DFT results

LAK on r2SCAN geometries gives a Zn atom (with a share of the trapped electrons; neighbours O at 2.01, 2.02 and 2.26 Å; nearest metal Zn at 2.84 Å; 1.58 Å from the defect) at an O vacancy with one H 2.3 Å away (charge -1; as H on metal; the missing O was bonded to 2 In and 2 Zn; the metals nearest to the vacant site are Zn at 1.6 Å, In at 1.8 Å, Zn at 1.9 Å, In at 2.3 Å and Ga at 3.4 Å) in non-crystalline InGaZnO4 formed by cooling at 270 kelvin per picosecond (remark: such values missed their lab check; a learned potential made the glass; it may ionize in a larger cell; metals trap two of the electrons, and in HSE06 such forms are almost never as stable as charge +1; the sign means little, as η is near 1) a quadrupole coupling C_Q of ⁶⁷Zn of -20.1 MHz and a field-gradient asymmetry η of 0.88.

LAK on r2SCAN geometries gives a Zn atom (bonded to 4 O; 2.71 Å from the defect) at an O vacancy holding two H (charge +2; as one H on metal and a hydroxyl; the missing O was bonded to 4 Zn; nearest metals Zn at 1.9 Å, Zn at 1.9 Å, Zn at 2.1 Å, Zn at 3.2 Å and Zn at 3.4 Å) in amorphous In-Zn-O with In:Zn = 1:3 (remark: such values missed their lab check; a learned potential made the glass; the sign means little, as η is near 1) a quadrupole coupling C_Q of ⁶⁷Zn of -19.2 MHz.

LAK on r2SCAN geometries gives a Zn atom (bonded to 4 O; 3.91 Å from the defect) at an O vacancy holding two H (charge 0; as two H on metals; the missing O was bonded to 2 Ga and 1 Zn; nearest metals Ga at 1.8 Å, Ga at 1.9 Å, Zn at 2.5 Å, Ga at 2.6 Å and Zn at 3.2 Å) in a-InGaZnO (In:Ga:Zn = 1:3:6) (remark: such values missed their lab check; a learned potential made the glass) a quadrupole coupling C_Q of ⁶⁷Zn of -23.4 MHz.

r2SCAN meta-GGA predicts that a Zn atom (with a share of the trapped electrons; neighbours O at 1.94, 2.08 and 2.15 Å; nearest metal Zn at 2.46 Å; 4.96 Å from the defect) at interstitial H (charge -1; as a hydroxyl; nearest metals Zn at 2.4 Å, Zn at 2.4 Å, Zn at 2.7 Å, Zn at 2.9 Å and Ga at 3.3 Å) in amorphous Ga-Zn-O with Ga:Zn = 1:2 (remark: such values missed their lab check; a learned potential made the glass; metals trap two of the electrons, and in HSE06 such forms are almost never as stable as charge +1; includes a lasting rearrangement of the glass) has a quadrupole coupling C_Q of ⁶⁷Zn of -23.5 MHz and a field-gradient asymmetry η of 0.73.

HSE06 on r2SCAN geometries predicts that a Zn atom (bonded to 4 O; 3.97 Å from the defect) (the lower in coupling of 2 such) at an O vacancy (charge 0; the missing O was bonded to 1 Ga and 3 Zn; nearest metals Zn at 1.4 Å, Zn at 1.8 Å, Zn at 1.9 Å, Ga at 3.0 Å and Zn at 3.4 Å) in amorphous Ga-Zn-O with Ga:Zn = 1:5 (remark: such values missed their lab check; a learned potential made the glass; includes a lasting rearrangement of the glass) has a quadrupole coupling C_Q of ⁶⁷Zn of -20.4 MHz.

LAK on r2SCAN geometries gives a Zn atom (bonded to 4 O; 3.03 Å from the defect) at interstitial H (charge -1; as a hydroxyl; nearest metals Zn at 2.4 Å, Zn at 2.5 Å, Ga at 2.6 Å, Ga at 2.8 Å and Zn at 3.0 Å) in amorphous Ga-Zn-O with Ga:Zn = 1:1 (remark: such values missed their lab check; a learned potential made the glass; metals trap two of the electrons; includes a lasting rearrangement of the glass) a quadrupole coupling C_Q of ⁶⁷Zn of 28.1 MHz.

LAK on r2SCAN geometries predicts that a Zn atom (bonded to 4 O; 3.41 Å from the defect) at interstitial H (charge +1; as a hydroxyl; nearest metals Zn at 2.4 Å, Zn at 2.5 Å, Ga at 2.6 Å, Zn at 2.7 Å and Ga at 3.0 Å) in amorphous Ga-Zn-O with Ga:Zn = 2:1 (remark: such values missed their lab check; a learned potential made the glass; includes a lasting rearrangement of the glass) has a quadrupole coupling C_Q of ⁶⁷Zn of -27.4 MHz.

HSE06 on r2SCAN geometries predicts that a Zn atom (bonded to 4 O and 1 H; to 4 O without the defect; 1.68 Å from the defect) at an O vacancy holding two H (charge 0; as two H on metals; the missing O was bonded to 4 Zn; nearest metals Zn at 1.9 Å, Zn at 1.9 Å, Zn at 2.3 Å, Zn at 2.4 Å and Zn at 3.1 Å) in amorphous In-Zn-O with In:Zn = 1:5 (remark: such values missed their lab check; a learned potential made the glass) has a quadrupole coupling C_Q of ⁶⁷Zn of 30.0 MHz.

r2SCAN meta-GGA gives a Zn atom (bonded to 4 O at 1.92 to 2.04 Å) in amorphous In-Zn-O with In:Zn = 2:1 (sample 7, generated by quenching, no defect introduced) (remark: such values missed their lab check; a learned potential made the glass) a quadrupole coupling C_Q of ⁶⁷Zn of 18.1 MHz and a field-gradient asymmetry η of 0.51.

HSE06 on r2SCAN geometries predicts that a Zn atom (bonded to 4 O at 1.97 to 2.08 Å) in amorphous In-Zn-O with In:Zn = 1:1 (sample 6, generated by quenching, no defect introduced) (remark: such values missed their lab check; a learned potential made the glass) has a quadrupole coupling C_Q of ⁶⁷Zn of 31.6 MHz.

HSE06 on r2SCAN geometries gives a Zn atom (bonded to 5 O at 1.93 to 2.18 Å) in a-InGaZnO (In:Ga:Zn = 1:2:1) (sample 8, generated by quenching, no defect introduced) (remark: such values missed their lab check; a learned potential made the glass) a quadrupole coupling C_Q of ⁶⁷Zn of -18.1 MHz.

HSE06 on r2SCAN geometries predicts that a Zn atom (bonded to 3 O and 1 H; to 4 O without the defect; 1.89 Å from the defect) at an O vacancy holding one H (charge +1; as H on metal; the missing O was bonded to 4 Zn; nearest metals Zn at 1.9 Å, Zn at 1.9 Å, Zn at 1.9 Å, Zn at 2.2 Å and Ga at 3.4 Å) in amorphous In-Ga-Zn oxide (In:Ga:Zn = 5:1:6) (remark: such values missed their lab check; a learned potential made the glass) has a quadrupole coupling C_Q of ⁶⁷Zn of 25.0 MHz.

HSE06 on r2SCAN geometries gives a Zn atom (bonded to 4 O; 3.53 Å from the defect) at an O vacancy holding one H (charge -1; as H on metal; the missing O was bonded to 1 In, 1 Ga and 1 Zn; nearest metals Ga at 1.5 Å, Zn at 1.9 Å, In at 2.0 Å, Zn at 3.4 Å and Zn at 3.7 Å) in amorphous In-Ga-Zn oxide (In:Ga:Zn = 2:1:2) (remark: such values missed their lab check; a learned potential made the glass; it may ionize in a larger cell; metals trap two of the electrons, and in HSE06 such forms are almost never as stable as charge +1) a quadrupole coupling C_Q of ⁶⁷Zn of 21.5 MHz.

r2SCAN meta-GGA gives a Zn atom (bonded to 4 O; 3.42 Å from the defect) at an O vacancy holding one H (charge +1; as H on metal; the missing O was bonded to 1 Ga and 2 Zn; nearest metals Ga at 1.9 Å, Zn at 1.9 Å, Zn at 2.5 Å, Ga at 3.3 Å and Zn at 3.4 Å) in a-InGaZnO (In:Ga:Zn = 1:1:2) (remark: such values missed their lab check; a learned potential made the glass; the sign means little, as η is near 1) a quadrupole coupling C_Q of ⁶⁷Zn of -11.1 MHz and a field-gradient asymmetry η of 1.

r2SCAN meta-GGA predicts that a Zn atom (bonded to 4 O at 1.89 to 2.12 Å) in amorphous In-Zn oxide (In:Zn = 1:2) (defect-free, quenched sample 5) (remark: such values missed their lab check; a learned potential made the glass) has a quadrupole coupling C_Q of ⁶⁷Zn of -14.3 MHz and a field-gradient asymmetry η of 0.47.

HSE06 on r2SCAN geometries predicts that a Zn atom (bonded to 4 O; 3.60 Å from the defect) at an O vacancy holding one H (charge -1; as H on metal; the missing O was bonded to 1 In, 1 Ga and 1 Zn; nearest metals Ga at 1.5 Å, In at 1.8 Å, Zn at 2.3 Å, In at 3.4 Å and Ga at 3.6 Å) in a-InGaZnO (In:Ga:Zn = 1:4:1) (remark: such values missed their lab check; a learned potential made the glass; metals trap two of the electrons, and in HSE06 such forms are almost never as stable as charge +1) has a quadrupole coupling C_Q of ⁶⁷Zn of -27.5 MHz.